Calculated properties

ScAgSe2 (I-42d, No. 122) / DFT-HSE06 / electron band mass 0.93 mₑ